First-principles data

ωB97X-D3(BJ) run on gaseous CdI⁻, singlet, anion of: cadmium monoiodide finished: Hirshfeld charge on the Cd atom = -0.29 e, Hirshfeld charge on the I atom = -0.71 e